PBE run on tetragonal NbZrO4 (P-4m2), (110)-plane biaxial strain: -1.5%, cell clamped out of plane finished: mean nearest-neighbor separation = 2.057 Å, shortest O nearest-neighbour distance = 2.043 Å, longest O–X distance (X = first-shell neighbor) = 2.072 Å